DFT results

r²SCAN run on La8CoNi2Ru (P2/m) finished: mean interband ε″ (800–2500 nm) = 35